First-principles data

With r²SCAN+rVV10, we obtain for the reaction P-O + HCl → P-Cl + H-O of one molecule with one P-O bond in glassy phosphosilicate network of composition Si32P4O74 with 0.125 P atoms per Si (product structure for a typical bond of length 1.57 Å, where the P under attack has 4 O neighbors and the departing O has 1 P and 1 Si, at 134° to the bond) (remark: the glass is a bond-switching model) a distance between the attacked P and the leaving O of 3.20 Å, a d(P–Cl) between the attacked atom and the Cl from the molecule of 1.97 Å, a r(Cl_mol···H_transferred) of 3.79 Å and a distance between the leaving-group oxygen and the transferring hydrogen of 0.97 Å.